Calculations on BaLa2Ag3 in P4/mmm with PET-OMat-S (machine-learned potential) yield a V/N of 30 Å3/atom.
Calculations on tetragonal CuPt<sub>3</sub> in P4/mmm with GGA-PBEsol (remark: doubtful) yield an intrinsic resistivity at 300 K of 11 μΩ·cm.
Calculations on NaN3 in I4/mcm with PET-MAD-S 1.6 (machine-learned potential) yield a softest optical mode frequency at q = 0 (negative if unstable) of 110.3 cm-1.
Calculations on Ba2ZrTiS6 in Fm-3m with PBE0 yield a calculated bandgap energy of 1.4 eV.
With PET-MAD-S 1.6 (machine-learned potential), we obtain for rhombohedral CdScAsS in R3m a bulk modulus B of 57 GPa.
With HSE, we obtain for orthorhombic Sc<sub>2</sub>Ni<sub>2</sub>Si in Immm a softest optical mode frequency at q = 0 (negative if unstable) of 163.0 cm-1.
With HSE, we obtain for BaTiN2 in P4/nmm a calculated smallest direct gap of 1.944 eV.
With r²SCAN, we obtain for monoclinic ordered Sn<sub>0.25</sub>Ge<sub>0.25</sub>Si<sub>0.5</sub>O<sub>2</sub> in P2/m a conduction-band effective mass of 0.33 m0.
Calculations on Mo2O3 in R-3c (+1% uniaxial strain along [11-20]) with HSE12s yield a N(E) within ~0.2 eV of E<sub>F</sub> of 0.113 states/eV per atom.
Calculations on rhombohedral Sc<sub>2</sub>Co<sub>3</sub>Ga in R-3m (2.5 GPa) with GGA-PBEsol yield a V/N of 13 Å3/atom.
With r2SCAN-L, we obtain for orthorhombic Ag<sub>2</sub>FeBr<sub>4</sub> in Cmmm a formation enthalpy of -0.6 eV/atom.
Calculations on Pt (biaxially strained by +2.25% in the (111) plane, cell otherwise fixed) with r2SCAN+SOC yield a N(E) within ~0.2 eV of E<sub>F</sub> of 1.653 states/eV per atom, an average v<sub>F</sub> of 3.879 10⁵ m/s, a directionally averaged bare plasma frequency of 7.154 eV, an ω<sub>p</sub> (basal plane) of 7.005 eV, an ω<sub>p</sub> ∥ c of 7.444 eV and an orientationally averaged ρλ figure of merit of 4.649 10⁻¹⁶ Ω m². In experiments on unstrained Pt (Fm-3m), the plasma energy is 6.6 eV (300 K, infrared Drude fit) and the plasma energy is 5.1 eV.
Calculations on cubic Ca<sub>3</sub>PBr<sub>3</sub> in Pm-3m ([001] axis strained uniaxially by -1.5%) with LDA (remark: without LO-TO splitting) yield a maximum zone-center phonon frequency (no LO-TO splitting) of 264 cm-1.
Calculations on rhombohedral BaTl<sub>2</sub>As<sub>2</sub> in R-3m with GGA-PBEsol (remark: without LO-TO splitting) yield a maximum zone-center phonon frequency (no LO-TO splitting) of 154 cm-1.
Calculations on Sr2PdPtGe6 in Amm2 with HSE yield a N(E) within ~0.2 eV of E<sub>F</sub> of 0.309 states/eV per atom.
Calculations on tetragonal CaLa<sub>2</sub>PtO in P4/mmm with r2SCAN+rVV10 yield a N(E) within ~0.2 eV of E<sub>F</sub> of 0.669 states/eV per atom.